r²SCAN+rVV10 run on bare Al(111), C atom (bonded to 3 H and N; one of 4 alike) of intact adsorbed Hf(NEtMe)4, coverage 0.69 per nm² finished: minimum C–H bond length = 1.09 Å, d_max(C–H) = 1.10 Å, d(C–N) = 1.48 Å, height z (z = 0 at the top heavy atom of the adsorbate-free surface) = 3.2 Å
PBEsol on HSE06 geometries run on wurtzite AlN (P63mc), Zn on Al's site next to Zr on Al's site, charge -1, spin 1/2, about Cs symmetry, nucleus: Al with 4 N at 1.84 to 1.90 Å, 3.26 Å from the atom with the most spin, mean of 2 alike finished: integrated spin magnetization in the atom's Voronoi volume = 0.009 electrons
LAK on r²SCAN geometries run on a-In-Zn-O (cation ratio In:Zn = 1:2), O atom (bonded to 2 In and 2 Zn; 3.58 Å from the defect) at an O vacancy holding two H (charge 0; as two H on metals; the missing O was bonded to 1 In and 3 Zn; nearest metals Zn at 1.8 Å, In at 1.8 Å, Zn at 2.2 Å, Zn at 2.7 Å and In at 3.2 Å) (remark: such values missed their lab check; a learned potential made the glass) finished: ¹⁷O C_Q = -3.05 MHz
r²SCAN+rVV10 run on β-Si3N4(0001) with 6.0 NH2 and 6.0 NH per nm², band of the Ru-N stretch of NH bonded to Ru and Si (mixed with the skeletal bend at Si bonded to four N; one mode per cell) at the reacting site after the step N-H* + Ru(EtCp)(dmpd) → N-Ru(EtCp)* + Hdmpd (dmpd = 2,4-dimethylpentadienyl), 1.5 nm² cell (remark: the product may have lower forms) finished: average length of the stretching bonds = 1.938 Å, Cartesian harmonic force constant k coupling the two atoms along their bond = 14.0 eV/Å²